## CaMg₁₄Zr [P4/mmm], neutral antisite Zr on the Mg sublattice (Zr(Mg)) (site 4 of 5), 32-atom cell, from the pure elements
SevenNet-l3i5 (machine-learned potential) results
ΔE_f: 0.29 eV

## Ca2BiTaO6 [R-3], neutral O vacancy, 30-atom cell, from the pure elements
optB88-vdW results
remark: doubtful: it includes the strain energy of another functional's geometry
ΔE_f: 4.67 eV

## HfAuN (100) [I4/mmm], 3.9 Å film
DFT (r2SCAN) results
average nearest-neighbor distance: 2.287 Å
film thickness (nucleus to nucleus): 2.559 Å
shortest nearest-neighbor distance: 1.991 Å

## Ti₂GaGe₃ [Amm2], neutral Ga monovacancy (V(Ga)), 54-atom cell, from the pure elements
DFT (r2SCAN) results
ΔE_f: 1.25 eV

## ZrMo₂VS₈ [Imm2], In substitutional on Mo (In(Mo)), 1 in 4
PBEsol+DMFT results
largest lasting magnetic moment of any d shell in the paramagnetic regime: 0.883 μB
maximum equal-time d-shell moment: 1.898 μB

## Sr2Pt3AuGe4 [P-4m2], neutral Pt vacancy (5-fold site), 30-atom cell
DFT (r2SCAN) results
average nearest-neighbor outward relaxation at the defect site: -0.010 Å
displacement d_max of the most displaced host atom: 0.282 Å

## PtZn₃ (100) [Pmmn], 8.7 Å film
hybrid DFT (HSE06) results
E_vac − E_F: 4.76 eV

## ZrTi₂Fe₃ [P4/mmm], Cu substitutional on Fe (Cu(Fe)) (next to 6 Fe, 4 Ti and 4 Zr), 1 in 12
HISS results
density of states N(E) averaged over approximately E_F ± 0.4 eV: 0.225 states/eV per atom

## tin(IV) sulfide (SnS₂) [Fm-3m]
DFT-PBEsol results
average volume per atom: 21.7 Å³ per atom

## CuSbSF2 [Cmcm]
hybrid DFT (HSE06) results
average volume per atom: 17.9 Å³ per atom

## pentamagnesium digallide (Mg₅Ga₂) [C2/c], Cd substitutional on Ga (Cd(Ga)), 1 in 8
SevenNet-l3i5 (machine-learned potential) results
substitution energy: 0.23 eV

## La₂TiIr₄Ge₃ [P-4m2], neutral Ir self-interstitial (Irᵢ), 30-atom cell, from the pure elements
r2SCAN+D3(BJ) results
remark: doubtful: it includes the strain energy of another functional's geometry
ΔE_f: 2.03 eV

## Sn₂Pt₂S₅Se₃ [P3m1], Al substitutional on Pt (Al(Pt)) (next to 6 S), 1 in 6
r2SCAN+D3(BJ) results
lattice parameter a: 3.660 Å
lattice parameter c: 22.24 Å
average distance from the dopant site to its 6 nearest neighbors: 2.454 Å
volume change per atom: -0.777 %

## Ag3Al4 [R-3m], (11-20) surface, 7.4 Å film
DFT (LDA) results
remark: doubtful: it includes the strain energy of another functional's geometry
E_surf: 1.31 J/m²

## Sc₂MoAl₃ [R-3m], neutral antisite Mo on the Sc sublattice (Mo(Sc)), 24-atom cell
TPSS results
density of states N(E) averaged over approximately E_F ± 0.4 eV: 0.727 states/eV per atom

## NbWV2O8 [Cm], Cl substituting for O (site 4 of 8), 1 in 24
HSE03 results
net magnetic moment of the simulation cell (spin only): 16 μB
largest on-site spin moment: 2.046 μB

## WAl₄ [P1], Fe substitutional on Al (Fe(Al)) (site 5 of 7), 1 in 24
PBEsol+DMFT results
largest lasting magnetic moment of any d shell in the paramagnetic regime: 2.120 μB
maximum equal-time d-shell moment: 2.467 μB

## PtCu4, (001) film, about 7 Å thick, with Co for the outermost Cu
hybrid DFT (HSE06) results
net magnetic moment μ: 0.92 Bohr magnetons per atom

## PdCo₃SiGe₃ [Cm], In substitutional on Pd (In(Pd)), 1 in 4
DFT-PBEsol results
substitution energy: 1.86 eV

## Hf₂ZrIn₃ (010) [Cmmm], 13.1 Å film
DFT (r2SCAN) results
calculated bandgap: 0.00 eV

## Hf₂CoSn (010) [P2₁/m], 3.6 Å film
HSEsol+SOC results
remark: doubtful: it includes the strain energy of another functional's geometry
E_surf: 1.86 J/m²

## V₄AuC₂S (11-20) [P-6m2], 7.5 Å film
SevenNet-0 (machine-learned potential) results
E_surf: 1.91 J/m²

## Fe₆Co₄PtNi [P4mm]
DFT-PBEsol results
density of states N(E) averaged over approximately E_F ± 0.4 eV: 0.932 states/eV per atom
spin polarisation in the vicinity of the Fermi level: -63.41 %
largest on-site spin moment: 2.865 μB

## FeRh₄Si₂ (0001) [R-3m], 19.9 Å film
SOGGA results
remark: doubtful: it includes the strain energy of another functional's geometry
E_surf: 2.09 J/m²

## Au₂PdSn [I-4m2], Cd substitutional on Pd (Cd(Pd)), 1 in 8
vdW-DF2 results
remark: doubtful
density of states N(E) averaged over approximately E_F ± 0.4 eV: 0.408 states/eV per atom

## InMnI₃ (001) [C2/m], 10.6 Å film
hybrid DFT (HSE06) results
remark: not the ground state
calculated bandgap: 3.28 eV

## Mg9LaRh3 [P-1], neutral Rh vacancy (next to 10 Mg), 26-atom cell
hybrid DFT (HSE06) results
density of states N(E) averaged over approximately E_F ± 0.4 eV: 0.472 states/eV per atom

## Mg₅Y [R32]
DFT-PBEsol results
density of states N(E) averaged over approximately E_F ± 0.4 eV: 0.632 states/eV per atom

## Mn₂CoIn [F-43m]
PBEsol+DMFT results
largest lasting magnetic moment of any d shell in the paramagnetic regime: 3.632 μB
maximum equal-time d-shell moment: 3.773 μB

## Sr₂CdSb₂ (110) [Cmc2₁], 9.1 Å film
DFT-PBEsol results
E_surf: 0.78 J/m²

## PbSn4Se5 [C2/m], neutral H interstitial, 30-atom cell, from the pure elements
DFT (r2SCAN) results
ΔE_f: 1.25 eV

## La5Co2Te [Fmmm], I substituting for Te, 1 in 4
DFT-PBEsol results
substitution energy: 0.68 eV